{"formula": "TaMoCN", "sg": "P3m1, #156", "xc": "r²SCAN", "volume [Å³ per atom]": 11}